Computed values

HSE12 predicts that Se substituting for O in a sheet of LaOAt (1 in 8) has a calculated widest band gap in the vicinity of the Fermi level of 4.329 eV and a calculated electronic gap between occupied and empty levels of 4.329 eV.

r²SCAN predicts that half-Heusler NbIrGe has a unit-cell parameter a of 5.987 Å.